Computed values

crystal & space group & method & theoretical min. direct gap [eV] \\
\hline
Li2BiNbO6 & R3 & RPBE & 1.714 \\